Simulation summary

ruthenium palladium nickel germanide (RuPdNi2Ge4) (Pm), (001) plane strained biaxially by -0.75%
functional: GGA-PBEsol
first-shell Ni bond distance (max.): 2.604 angstrom
ε⊥ (normal to the (001) plane): 0.821 %

Pd-Ni compound PdNi6 (Immm), (010) plane strained biaxially by -0.8%
functional: GGA-PBEsol
first-shell Ni bond distance (max.): 2.761 angstrom
ε⊥ (normal to the (010) plane): 1.051 %

calcium hafnium nickel silicide (CaHfNi4Si4) (C2/m), +2% [100] uniaxial strain
functional: GGA-PBEsol
first-shell Ni bond distance (max.): 2.325 angstrom
avg. transverse strain εT: -0.694 %

Co-Ni-Cu-Sn compound CoNiCuSn (P2_1/m), +1.5% [001] uniaxial strain
functional: GGA-PBE
first-shell Ni bond distance (max.): 2.923 angstrom
avg. transverse strain εT: -0.514 %

Ru3Ni (Cmc21), -2% uniaxial strain along [001]
functional: GGA-PBE
first-shell Ni bond distance (max.): 2.705 angstrom
avg. transverse strain εT: 0.544 %

nickel platinum silicide (NiPt3Si4) (Pm), (001) plane strained biaxially by -2.4%
functional: GGA-PBE
first-shell Ni bond distance (max.): 2.905 angstrom
ε⊥ (normal to the (001) plane): 2.613 %

Co-Ni-Cu compound CoNiCu2 (Imm2), +3% [001] uniaxial strain
functional: GGA-PBEsol
first-shell Ni bond distance (max.): 2.521 angstrom
avg. transverse strain εT: -0.932 %

Ni2GeSi (P2_1), (001) plane strained biaxially by -2.4%
functional: GGA-PBEsol
first-shell Ni bond distance (max.): 3.008 angstrom
ε⊥ (normal to the (001) plane): 4.151 %

iron cobalt nickel boride (FeCo2NiB2) (Cm), (001) plane strained biaxially by +1%
functional: GGA-PBE
remark: doubtful
first-shell Ni bond distance (max.): 2.703 angstrom

palladium nickel silicide (PdNiSi2) (Pmn2_1), (010) plane strained biaxially by -3.6%
functional: GGA-PBEsol
first-shell Ni bond distance (max.): 2.934 angstrom
ε⊥ (normal to the (010) plane): 4.425 %

orthorhombic NiGe (Pnma)
functional: GGA-PBE
first-shell Ni bond distance (max.): 2.814 angstrom

Ni8GeSi7 (Pm), (100) plane strained biaxially by -3%
functional: r²SCAN
first-shell Ni bond distance (max.): 2.867 angstrom
ε⊥ (normal to the (100) plane): 2.982 %

Ir3Ni5Ge2Si6 (Pm), -1% biaxial strain in the (001) plane
functional: GGA-PBE
first-shell Ni bond distance (max.): 3.009 angstrom
ε⊥ (normal to the (001) plane): 1.097 %

Ni4GeSi3 (Pm), +0.75% [001] uniaxial strain
functional: LDA
first-shell Ni bond distance (max.): 2.732 angstrom
avg. transverse strain εT: -0.219 %

cobalt nickel silicide (CoNi2Si6) (Immm)
functional: GGA-PBEsol
first-shell Ni bond distance (max.): 2.328 angstrom

NiCoGeSi (Pmc2_1), +1.5% [100] uniaxial strain
functional: GGA-PBE
first-shell Ni bond distance (max.): 2.811 angstrom
avg. transverse strain εT: -0.634 %

Ni4SiGe3 (Pmn2_1)
functional: LDA
first-shell Ni bond distance (max.): 2.802 angstrom

NiCuAl2 (Imm2)
functional: GGA-PBEsol
first-shell Ni bond distance (max.): 2.793 angstrom

Mn-Fe-Pd-Ni compound Mn2Fe2PdNi3 (Pmmm)
functional: GGA-PBE
first-shell Ni bond distance (max.): 2.691 angstrom

Fe-Pt-Pd-Ni compound FePtPdNi (P2/m), +3% [100] uniaxial strain
functional: GGA-PBEsol
first-shell Ni bond distance (max.): 2.678 angstrom
avg. transverse strain εT: -0.826 %

cobalt palladium nickel germanide (CoPd2NiGe4) (Pm), -1.5% [001] uniaxial strain
functional: LDA
first-shell Ni bond distance (max.): 2.886 angstrom
avg. transverse strain εT: 0.557 %

Ni-In-Al compound Ni4In3Al3 (P2/m), -1.2% [100] uniaxial strain
functional: GGA-PBE
first-shell Ni bond distance (max.): 2.815 angstrom
avg. transverse strain εT: 0.332 %

CoNiGe2 (Pmn21)
functional: GGA-PBE
first-shell Ni bond distance (max.): 2.890 angstrom

Mn-Fe-Pt-Ni compound MnFe4Pt2Ni3 (Pm), +0.5% [010] uniaxial strain
functional: GGA-PBE
first-shell Ni bond distance (max.): 2.695 angstrom
avg. transverse strain εT: -0.136 %

Mg-Y-Ni-Ag compound MgY2NiAg (Cmmm)
functional: GGA-PBEsol
first-shell Ni bond distance (max.): 3.113 angstrom

Co-Ni-Al compound CoNi7Al8 (Pmmm)
functional: GGA-PBE
first-shell Ni bond distance (max.): 2.509 angstrom

strontium zirconium nickel phosphide (SrZrNi4P4) (C2/m), P = 9 GPa
functional: GGA-PBEsol
first-shell Ni bond distance (max.): 2.298 angstrom
volumetric change: -4.958 %

ruthenium nickel silicide (RuNiSi2) (P2_1), -2% [010] uniaxial strain
functional: r²SCAN
first-shell Ni bond distance (max.): 2.894 angstrom
avg. transverse strain εT: 0.720 %

Mg-Ni-Zn compound MgNiZn (Imma), P = 3 GPa
functional: GGA-PBEsol
first-shell Ni bond distance (max.): 2.881 angstrom
volumetric change: -2.578 %

Ni2Pt2GeSi3 (Pm), -1.5% [100] uniaxial strain
functional: GGA-PBE
first-shell Ni bond distance (max.): 2.937 angstrom
avg. transverse strain εT: 0.515 %

Fe2Co3PtNi2 (Pmmm), -2% biaxial strain in the (001) plane
functional: GGA-PBEsol
first-shell Ni bond distance (max.): 2.555 angstrom
ε⊥ (normal to the (001) plane): 2.462 %

Ag-Cu-Ni-Sn compound AgCu3Ni2Sn2 (Pm), (001) plane strained biaxially by -1%
functional: GGA-PBEsol
first-shell Ni bond distance (max.): 2.951 angstrom
ε⊥ (normal to the (001) plane): 1.143 %